Within hybrid DFT (HSE06), Fe3GaGe2 (P6/mmm) is found to have a Heyd–Scuseria–Ernzerhof (HSE06) bulk modulus B of 101 GPa, a shear modulus (HSE06) of 60 GPa and a Young's modulus calculated with HSE06 of 150 GPa.